First-principles data

crystal  symmetry  case  observed  theory  remark  net magnetization [μ_B/atom]
Na2MnF6  P-31m  spins ferromagnetic  -  PBEsol+U  -  0.3
CuFe2IO6  R3, #146  -  -  hybrid DFT (HSE06)  not the ground state  1.0
CrPt4Ni3  I4/mmm, #139  -3.6% [001] uniaxial strain, lateral dimensions fixed  -  HISS  -  1.0
MnAg3  P4/nmm, #129  -  -  DFT (PBEsol)  -  0.8
Fe3Pd5  Cmmm  spins alternating (100) planes  -  DFT (LDA)  -  0.0
Co3Al4  I4/mmm  +0.75% biaxial strain in the (001) plane  -  DFT (r2SCAN)  -  0.5
RaMoF6  R-3m  -  -  DFT (PBEsol)  -  0.2
Rh7Ni2  P-31m, #162  -  -  DFT (LDA)  -  0.0
WFe3Ni4  I4/mmm, #139  under 4 GPa pressure  -  DFT (r2SCAN)  -  1.1
tetrataenite (NiFe)  -  -  Fe0.5Ni0.5 (alloy, Fm-3m): saturation moment per atom 1.56 μB (single crystal, 300 K, disordered, volume magnetization)  SCAN+rVV10  -  1.7
BeMn3Te4  P-4m2, #115  [110] axis strained uniaxially by +2.25%  -  B1WC  -  0.0
Mn2Pd3Ag4Au2  C2/m, #12  ferromagnetic  -  hybrid DFT (HSE06)  -  0.9
Mo3Pt12Al  P4/mmm  on the lattice of Cr3Pt12Al  -  OFR2  -  0.3
NpAlGa  P63/mmc, #194  -  -  PBEsol+SOC  -  1.0
SrCuCl4  I4/mcm, #140  -  -  DFT (LDA)  -  0.0
corundum-type vanadium trioxide  -  +3% [11-20] uniaxial strain, lateral dimensions fixed  -  DFT (PBEsol)  -  0.4